DFT (r2SCAN) gives InAl3SbAs3 [P3m1] an elastic constant C13 of 31.43 GPa, an elastic constant C33 of 138.8 GPa, an elastic constant C44 of 29.07 GPa, a Poisson's ratio (Hill average) of 0.267, a Vickers hardness (empirical estimate) of 5.391 GPa and a longitudinal speed of sound in a polycrystal of 5.077 km/s.